Computed values

Crystal	Case	Theory	Remark	Result
OH-terminated α-cristobalite SiO2(101) with 4.9 OH nm⁻² as single silanols	reaction Zr-O-H* + Sn(NMe2)4 → Zr-O-Sn(NMe2)3* + HNMe2 (next cycle's ligand exchange; following O-H* + ZrCl4 → O-ZrCl3* + HCl and then O-ZrCl3* + H2O → O-ZrCl2(OH)* + HCl and then O-ZrCl2(OH)* + H2O → O-ZrCl(OH)2* + HCl and then O-ZrCl(OH)2* + H2O → O-Zr(OH)3* + HCl; the grafted Zr is bonded to one O and one OH of the surface), periodic cell with a 1.63 nm² cross section	HSE06-D3(BJ)//r2SCAN+rVV10	not checked against measurements	adsorption energy E_ads of the reactant (negative = exothermic) -1.53 eV; energy of the separated products relative to the separated reactants -1.06 eV; E(separated products) − E(separated reactants) at the best site found -1.36 eV; reaction energy from isolated reactants to adsorbed products (before desorption) -2.15 eV; desorption energy E_des of the gaseous product 1.09 eV
fluorine-passivated Si(100)-2×1 surface with one fluorine atom on each dimer atom	etch step (*Si)2(*SiF)SiF + Cl2(g) → (*Si)2SiClF + *SiClF (Cl2 breaking the Si-Si dimer bond), periodic slab with a lateral area of 1.18 nm²	RPBE//r2SCAN+rVV10	not checked against measurements	adsorption energy E_ads before reaction (negative = exothermic) 0.18 eV